1. adsorbate-free Pd(111) surface, ordered monolayer of the phosphonic acid C18H39O3P (R-PO(OH)2 → RPO3H* + ½ H2, R = octadecyl), surface density 4.36 molecules per nm², 2 in each cell: optB88-vdW on rev-vdW-DF2 geometries (remark: not checked against measurements; r2SCAN+rVV10's magnetism here may be an artefact; without spin, though the layer may be magnetic) SAM formation energy per molecule vs the unfunctionalized surface and gas-phase precursor (negative if exothermic) -3.14 eV
2. phosphosilicate glass with one P to eight Si (modelled as Si32P4O74), reaction P=O + HCl → P(Cl)-OH of one molecule with one P=O bond, at one 1.45 Å bond picked as typical, with the attacked P bonded to O at 1.45, O at 1.57, O at 1.57 and O at 1.58 Å, and the double bond's O to 1 P: rev-vdW-DF2 on r2SCAN+rVV10 geometries (remark: the same calculation in r2SCAN+rVV10 missed its lab check on reaction energies; the glass is a bond-switching model) reaction energy ΔE referenced to the isolated molecule and the bare glass, negative if favorable 0.68 eV
3. hexagonal La2O3(0001) hydroxylated to 10.0 OH groups/nm², O atom (in C8H20N2OTa; bonded to H and Ta; accepting an H bond from O) of the adsorbed product of the step O-Ta(NtBu)(NEt2)2* + H2O → O-Ta(NtBu)(NEt2)(OH)* + HNEt2 (earlier: Ta(NtBu)(NEt2)3 binds at O-H and loses NEt2 as HNEt2), coverage = 0.83/nm2: HSE06 ΔSCF on r2SCAN+rVV10 geometries (remark: its lab check passed, but had no case like this; one of several forms of this termination; the surface is metastable, as it has a lower form; the substrate's O line converged slowly; the product may have lower forms; a little less sure, as it converged slowly) O 1s relative binding energy (substrate line set to zero) 3.34 eV
4. monoclinic ZrO2 in P21/c, La on Zr's site next to Y on Zr's site, charge -1, spin 1/2, about C1 symmetry, nucleus: Zr with 7 O at 2.02 to 2.37 Å, 2.08 Å from the atom with the most spin: DFT-HSE06 (remark: this charge is never the stable one; the isotropic part is numerically unsure by about 3 MHz; the isotropic part lacks core polarization) isotropic component of the ⁹¹Zr hyperfine tensor 15.8 MHz
5. (101)-oriented anatase TiO2 with a clean surface, reaction SiH3* → SiH2* + H* (further dissociation; following SiH3(NiPr2) → SiH3* + NiPr2*; the grafted Si is bonded to one O of the surface), 1.16 nm² supercell: r2SCAN+rVV10 new H-Ti bond length in the product 1.72 Å, new Si-O bond length in the product 1.69 Å
6. polar orthorhombic HfO2 in Pca2_1, substitutional La impurity at the Hf site neighboring a substitutional La impurity at the Hf site, charge -1, spin 1/2, about C1 symmetry, nucleus: Hf with 7 O at 2.10 to 2.15 Å, 2.13 Å from the atom with the most spin: PBEsol on HSE06 geometries (remark: this charge is never the stable one; the defect's images may have set the spin's place; the electron may be partly the host's own) spin density integrated over the atom's Voronoi cell -0.005 electrons
7. single Ga atom on free-standing monolayer 1H-WSe2 with one Se of the top layer substituted by O: RPBE on r2SCAN+rVV10 geometries (remark: not checked against measurements) top-to-bottom penetration barrier (E_b) from the as-landed adsorbed state 3.95 eV, permeation barrier through the sheet from the lower side, relative to the adsorption site where the atom lands 3.66 eV
8. a shorted capacitor of polar (Pca21) ZrO2 (001) between Mo(110) electrodes, 8 cation planes thick, bcc Mo strained to fit the film, abrupt single-domain model, polarization counted from cubic fluorite, with 1/2 O removed for each outermost cation at its top interface, polarized toward the top interface: HSE06 band edges on the r2SCAN+rVV10 line-up (remark: this method missed its lab check) φ_Bn at the interface where P points from the electrode into the film 1.79 eV, electron Schottky barrier height with polarization pointing toward the interface 1.45 eV, hole Schottky barrier height with polarization pointing away from the interface 3.77 eV, hole barrier height for polarization directed toward the interface 4.11 eV
9. TaN in P-6m2, interstitial Cl, Cl takes a site of N and pushes that atom out, under 1 bar each of HCl and H2, if no compound forms: PBEsol on rescaled r2SCAN geometries (remark: not checked against measurements; the small cell strains the interstitial, raising its energy) base-10 logarithm of the solid solubility of chlorine at 100 °C in atoms per matrix atom -138.2, base-10 logarithm of the solid solubility of chlorine at 400 °C in atoms per matrix atom -78.9, base-10 logarithm of the solid solubility of chlorine at 800 °C in atoms per matrix atom -51.4
10. reaction Ru(EtCp)(dmpd)* → Ru(cyclo[C(CH2CH3)CCHCHCH])(dmpd)* + H* on Ru(10-15) precovered with 1.2 dmpd per nm², 1.69 nm² cell, dmpd: 2,4-dimethylpentadienyl: harmonic transition-state theory on r2SCAN+rVV10//rev-vdW-DF2 (remark: the same calculation in rev-vdW-DF2 missed its lab check on clean surfaces' barriers; may be too fast, as any rise to the separated fragments isn't counted) log10 k_fwd (s⁻¹) at 200 °C 11.7, log10 k_fwd (s⁻¹) at 300 °C 11.9, log10 k_fwd (s⁻¹) at 400 °C 12.1, log10 of the reactive sticking probability at 300 °C, assuming no blocking by the layer 0.0
11. gaseous Cr(CO)4(OH2), name: aquatetracarbonylchromium: r2SCAN-D4//ωB97X-D3(BJ) (remark: not checked against measurements) adiabatic electron affinity 1.48 eV, anion vertical detachment energy 1.96 eV
12. Si3N4/Al0.25Ga0.75N (polar faces), Al atom (bonded to 3 N at 1.76 to 1.89 Å; 2.2 Å from the defect's centre; 1.1 Å into the Al0.25Ga0.75N from the interface at the N face (000-1) of Al0.25Ga0.75N) at an N vacancy (charge +1; 3.3 Å into the Al0.25Ga0.75N from the interface at the N face (000-1) of Al0.25Ga0.75N) in a stack: PBEsol ΔSCF on HSE06 geometries (remark: atoms' shifts narrowly missed their lab check; one small model of the interface; the frozen core made Al's shifts 12% off in test molecules) Al 2p binding energy shift referenced to the average in the interior of defect-free Al0.25Ga0.75N 0.88 eV, initial-state contribution to the Al 2p core-level shift relative to the mean line position inside defect-free Al0.25Ga0.75N 1.10 eV, final-state shift ΔE_fin(Al 2p) relative to the defect-free Al0.25Ga0.75N interior mean -0.22 eV
13. an O vacancy near the interface of SiO2 on GaN(1-100), 1.5 Å into the amorphous SiO2 from interface 1, at a site bonded to 2 Si: HISS (remark: one site in one model; shallow levels aren't counted; the defect moves or rebonds away from this site) stable charge state at the VBM of GaN 2 e, q (E_F at GaN CBM) 0.00 e
14. SiH3CH3* → SiH2CH3* + H* on Si-terminated C54-TiSi2(111) with 8.8 Br/nm² preadsorbed, supercell area of 1.36 nm²: r2SCAN+rVV10//rev-vdW-DF2 (remark: the same calculation in rev-vdW-DF2 missed its lab check on clean surfaces' barriers; the layer has a lower arrangement that the search missed; the surface itself rearranges; the search may have missed a lower arrangement of the layer; may include a further rebuilding of the surface; the layer is metastable) TS energy vs. gas-phase reactant 0.79 eV
15. wurtzite BeO in P63mc, vacancy of Be, net spin 1 μB at charge -1 and 0 μB at charge -2: HISS (remark: such values missed their lab check) E_em^vert (e⁻ capture, initial q = -1) 6.37 eV, vertical optical transition energy for electron ionization at q = -2 9.27 eV, vertical emission energy for radiative hole capture at charge state -2 1.57 eV, vertical absorption energy for exciting a valence band electron to the defect at charge -1 4.47 eV
16. fluorinated α-Al2O3(0001), with 10.2 F per nm², reaction Al(CH3CN)* + 3 F* → Al vacancy + AlF3(CH3CN)(g) at a top Al atom (originally bonded to 3 F and 3 O), in a rebuilt form of the surface, 1.37 nm² cell: HSE06-D3(BJ)//r2SCAN+rVV10 (remark: not checked against measurements; the surface has many rebuilt forms, and lower ones may exist) energy change on desorption of the etch product 5.21 eV
17. atomic F on the Si-terminated Mo3Si(110) surface, the most weakly bound atom of an adsorbed layer of 10.3 F atoms/nm² (7 per cell), with the others left on the surface, most stable site: rev-vdW-DF2 (remark: metastable, as a structure with another adatom moved lies lower) ν_min(F) (lowest of 3 modes, fixed host) 151 cm⁻¹, middle of the three vibrational frequencies of F (host atoms fixed) 170 cm⁻¹, frozen-host frequency of the hardest of the three vibrational modes of the fluorine atom 560 cm⁻¹
18. reaction MoO2(acac)2* + H* → MoO2(acac)* + Hacac* on Mo(111), Hacac: acetylacetone (enol), acac: acetylacetonate: RPBE//rev-vdW-DF2 (remark: this method puts whole depositions too far uphill) ΔE_rxn (species adsorbed separately) 0.09 eV
19. Mg monomer on Zr(0001): DFT-PBEsol (remark: the same calculation in r2SCAN+rVV10 missed its lab check on barriers) hopping barrier along the easiest diffusion direction 0.064 eV
20. adsorbate-free Ir(111) surface, ordered monolayer of the phosphonic acid C11H25O3P (R-PO(OH)2 → RPO3H* + ½ H2, R = undecyl), surface density 5.24 molecules per nm², 1 in each cell: rev-vdW-DF2 (remark: this kind of calculation missed its lab check; such changes were mostly too negative) overlayer-induced change in work function ΔW -2.66 eV
21. CH2OH adsorbed on PF3-precovered Rh(111) with 3.0 PF3 per nm², supercell area of 1.01 nm²: r2SCAN+rVV10//rev-vdW-DF2 (remark: the same calculation in rev-vdW-DF2 missed its lab check on clean surfaces; the slab's lower magnetic state isn't used) ΔE_f (vs. CH4(g), H2O(g), H2(g)) 0.76 eV, coverage-induced change in adsorption energy from the clean surface (positive if weaker) -0.11 eV
22. glassy Hf2Si2O5N2, reaction Si-O + NH3 → Si-NH2 + H-O of one molecule with one Si-O bond, average of 3 typical bonds: r2SCAN on r2SCAN+rVV10 geometries (remark: the same calculation in r2SCAN+rVV10 missed its lab check on reaction energies; a learned potential made the glass; the search is unsure in glasses with a metal; at some sites it includes a lasting rearrangement of the glass) reaction energy ΔE referenced to the isolated molecule and the bare glass, negative if favorable 1.25 eV
23. non-crystalline InGaZnO4, O atom (bonded to 1 Ga and 3 Zn; 3.81 Å from the defect) at interstitial H (charge +1; as a hydroxyl; nearest metals In at 2.5 Å, Zn at 2.5 Å, Zn at 2.5 Å, Ga at 2.8 Å and Zn at 3.1 Å): LAK on r2SCAN geometries (remark: such values missed their lab check; a learned potential made the glass) ¹⁷O QCC (C_Q) -1.29 MHz
24. first transition state in the aqueous cleavage of the Si-Si bond of Si(OH)3-Si(SiH3)(GeH3)2 (a cluster model of SiGe) by OH⁻, 3 further explicit waters, etchant at 1 mol/L, associative path; at this point: Si-O forms and H transfer: ωB97M-V/SMD//B3LYP-D4 WBI of the Si–Si bond to the leaving group 0.85, IAO partial charge of the central Si 1.56 e, IAO atomic charge on the departing Si atom -0.17 e, Wiberg bond order (WBO) of the forming silicon–oxygen bond 0.22